Computed values

Calculations on hexagonal hafnium(IV) telluride [P6₃mc, no. 186] with optB86b-vdW yield a magnetic moment of 0.00 μB/atom. Calculations on the (20-21) surface plane of hexagonal vanadium rhenium nitride (V₂ReN₃) [P-6m2, no. 187] with r²SCAN yield a surface energy of 1.71 J/m2. Calculations on the (20-1) surface plane of triclinic intermetallic Ni₁₃Pd₂ [P-1, no. 2] with r²SCAN yield a surface energy of 2.04 J/m2. With band alignment (HSE06, as a correction to r2SCAN+rVV10), we obtain for the (01-12) surface plane of rhombohedral neodymium copper oxide (NdCuO₂) [R-3m, no. 166] (against: GaAs) (remark: 4f levels left out) a barrier for electrons from GaAs by HSE06 at the most stable face of 2.21 eV, a barrier for holes from GaAs by HSE06 at the most stable face of 0.11 eV and a limiting barrier from GaAs by HSE06 of 0.11 eV. With r2SCAN+rVV10, we obtain for tetragonal cesium mercury fluoride (Cs₆Hg₃F₂) [P4/mbm, no. 127] a magnetic moment of 0.08 μB/atom. Calculations on the (113) surface of Sc2Ru4SnTe [P4/mmm] with r²SCAN yield a surface energy of 1.93 J/m2. With r²SCAN, we obtain for the (001) surface plane of monoclinic Sb₂Si₂O₇ [C2/m, no. 12] (remark: may be polar) a surface energy of 2.19 J/m2. With HSE, we obtain for orthorhombic calcium magnesium nitride (Ca₂MgN₂) [Cmc2₁, no. 36] a calculated band gap of 2.54 eV.